| Compound | Symmetry | Theory | Result |
|---|---|---|---|
| Ti2Fe2CoPtAl2 | P-4m2 | r2SCAN | states at the Fermi level per eV per atom of its element (Ti 3d) 0.24; states at the Fermi level per eV per atom of its element (Fe 3d) 0.59; states at the Fermi level per eV per atom of its element (Co 3d) 0.26; states at the Fermi level per eV per atom of its element (Pt 5d) 0.20; states at the Fermi level per eV per atom of its element (Al 3p) 0.15 |
| HfPt12Sn3 | P4/mmm | r2SCAN | mean Bader basin volume (Hf) 11.2 Å³; mean Bader basin volume (Pt) 17.3 Å³; mean Bader basin volume (Sn) 13.7 Å³ |
| Ca2Ni3CuGe4 | P-4m2 | r2SCAN | unscreened plasma energy of free electrons 5.10 eV; least unscreened plasma energy over polarisations 4.09 eV; lowest plasmon 15.76 eV; plasmonic quality −ε1/ε2 at 633 nm 0.74; sunlight absorbed by an opaque piece 35 %; daylight through a 10 nm film 43 % |
| TiNbGa | P63/mmc | r2SCAN | quadrupole coupling size (Nb) 24.9 MHz; highest NQR line (Nb) 4.14 MHz; field gradient Vzz (Ga) 2.34 ×10²¹ V/m²; field gradient's asymmetry (Ga) 0.00; quadrupole coupling size (Ga) 9.68 MHz; highest NQR line (Ga) 4.84 MHz |
| Li2MnF5 | C2/c | HSE06 | sizes of the largest moments within atomic spheres (Mn) 3.30 μB |
| Li3AlAs2 | Ibam | r2SCAN | elastic constant (C44) 6.0 GPa; elastic constant (C55) 35.2 GPa; elastic constant (C66) 25.1 GPa |
| Li4NCl | R-3m | r2SCAN with spin–orbit coupling | valence spin splitting 0.00 meV; valence spin splitting coefficient α 0.00 eV Å; conduction spin splitting 0.00 meV; conduction spin splitting coefficient α 0.00 eV Å |
| AlSeBr7 | Pc | r2SCAN+rVV10 | elastic constant (C44) 7.1 GPa; elastic constant (C55) 3.7 GPa; elastic constant (C66) 4.0 GPa; elastic constant (C15) -0.4 GPa; elastic constant (C25) 0.9 GPa; elastic constant (C35) -0.5 GPa |
| NiCoCr4S8 | F-43m | r2SCAN shifted to the HSE06 gap | refractive index at long wavelengths 3.14; electronic permittivity 9.88; refractive index at 589 nm 3.19; onset of direct absorption at 1 per μm 1.81 eV; calculated onset above band gap 0.44 eV; onset of direct absorption at 10 per μm 1.87 eV |
| La2CuSbS5 | Ima2 | r2SCAN | quadrupole coupling size (Sb) 304 MHz; highest NQR line (Sb) 90.5 MHz |
| Gd3Sc5O12 | Ia-3d | r2SCAN | distance to the next valence band of its spin 0.00 eV |
| BaAg3Au | I4mm | r2SCAN | absorption of a small sphere in water (400 to 700 nm) 36 μm²/μm³; absorption of a small sphere in water (700 to 1350 nm) 5.9 μm²/μm³ |
| C12HNF10 | C2 | r2SCAN+rVV10 | gap slope with pressure -30.6 meV/GPa; calculated gap slope with log volume 0.52 eV; calculated least direct gap slope with log volume 0.14 eV; hydrostatic bulk modulus 17.1 GPa |
| YPd2Ga2 | I4/mmm | r2SCAN | states at the Fermi level per eV per atom of its element (Y 4d) 0.98; states at the Fermi level per eV per atom of its element (Pd 4d) 0.44; states at the Fermi level per eV per atom of its element (Ga 4s) 0.038; states at the Fermi level per eV per atom of its element (Ga 4p) 0.55 |
| Mn2CoSb | Imm2 | r2SCAN | bulk modulus 80 GPa |
| ordered Ba1.5Sr0.5NF | Cm | r2SCAN | gap slope with pressure -46.8 meV/GPa; calculated gap slope with log volume 2.42 eV; calculated least direct gap slope with log volume 2.42 eV; hydrostatic bulk modulus 51.7 GPa |